Task: estimate the ωB97X-D3(BJ) result for gaseous HfCl3(OtBu)⁻ (doublet, anion of: (tert-butoxo)trichlorohafnium).
Answer: E_ZPE 3.498 eV

Q: What does r2SCAN with semicore states give for an O atom (bonded to 1 In, 1 Ga and 1 Zn at 1.85 to 2.07 Å) in melt-quenched amorphous InGaZnO4 (quench rate 270 K/ps) (undefected host, quenched structure no. 3) (remark: such values missed their lab check; a learned potential made the glass)?
A: The C_Q(¹⁷O) is 4.76 MHz.

Task: estimate the RPBE//rev-vdW-DF2 result for the reaction Ru(tmm)(CO)2* → Ru(CO)2* + tmm* on Ru(0001) precovered with 9.8 O per nm² (1.02 nm² cell, tmm: trimethylenemethane) (remark: this method puts whole depositions too far uphill).
Answer: ΔE_r (each adsorbed species calculated separately) -0.29 eV

Q: What does HSE give for W_Zr in t-ZrO2?
A: The highest stable charge state is 2 e and the lowest charge state that is stable is -4 e.

Task: estimate the DD-RSH-CAM result for Si_Pb in tetragonal PbTiO3 (No. 99) (remark: a lower state may be missing).
Answer: zero-phonon line for hole capture in charge state +1 2.89 eV, E_rel (h⁺ capture at q = +1) 1.91 eV, mean phonon energy of the q → q + 1 hole-capture transition with q = +1 61 meV, Huang–Rhys factor (lower bound) for hole capture in the +1 charge state 31.2, classical hole capture barrier (q = +1) 0.13 eV and emission peak energy for radiative hole capture in charge state +1 0.98 eV

Q: What does optB88-vdW//r2SCAN+rVV10 give for the reaction MoF6 → MoF5* + F* at a full inhibitor layer of bis(dimethylamino)dimethylsilane (bound by SiMe2(NMe2)2 → SiC4H12N* + C2H6N*; 1.1 per nm²), less one molecule per cell, on clean TiN(100) surface (cell footprint 1.78 nm²) (remark: not checked against measurements)?
A: The reaction energy to the adsorbed products, relative to the separated reactants is -6.53 eV.

Q: What does ωB97M-V//ωB97X-D3(BJ) give for the gas-phase unimolecular decomposition of the WCl2(NH2) cation to the WCl2 cation and neutral NH2 (remark: not checked against measurements; a ground state's spin is unsure)?
A: The dissociation energy at 0 K is 4.62 eV.

Task: estimate the r2SCAN+rVV10 result for the reaction O-Hf(OEt)3* → O-Hf(OH)(OEt)2* + CH2=CH2 (alkene elimination; following O-H* + Hf(OEt)4 → O-Hf(OEt)3* + EtOH; the grafted Hf is bonded to one O and one OH of the surface) on α-cristobalite SiO2(101) terminated by 4.9 non-geminal single silanol groups per nm² (cell cross-section 1.63 nm² parallel to the surface) (remark: not checked against measurements).
Answer: forward barrier from an intermediate state 2.20 eV and reverse barrier from the adsorbed products 1.08 eV

Q: What does r2SCAN-D4//ωB97X-D3(BJ) give for the electron-induced heterolytic dissociation GaH(NH3) → GaH⁻ + NH3⁺ in the gas phase (remark: not checked against measurements)?
A: The thermochemical reaction threshold ΔE(0 K) is 10.09 eV.

Q: What does ωB97M-V//ωB97X-D3(BJ) give for the gas-phase dissociative electron attachment e⁻ + 4-CF3C6H4NH2 → C7H4F3⁻ (SMILES FC(F)(F)c1cc[c]cc1) + NH2 (parent molecule: 4-(trifluoromethyl)aniline) (remark: not checked against measurements)?
A: The thermochemical reaction threshold ΔE(0 K) is 2.96 eV.

Q: What does HSE06 (relaxed in HSE06) + transition-state theory with r2SCAN prefactors give for interstitial H in amorphous In-Zn oxide (In:Zn = 1:3) (153-atom sample no. 3) (remark: a learned potential made the glass; the activation energy is too high, to judge by measurements)?
A: The log10(D [cm²/s]) (q = +1, T = 100 °C) is -20.9, the log10(D [cm²/s]) (q = +1, T = 200 °C) is -16.7, the log10(D [cm²/s]) (q = +1, T = 300 °C) is -14.0 and the log10(D [cm²/s]) (q = +1, T = 400 °C) is -12.0.

Q: What does RPBE//rev-vdW-DF2 give for the reaction CH3C(CH2)OH* → CH3C(CH)OH* + H* on Al-terminated RuAl(100)?
A: The E_TS − E_IS, with the adsorbed reactant as initial state is 1.44 eV and the apparent activation energy relative to the gas-phase reactant is 0.91 eV.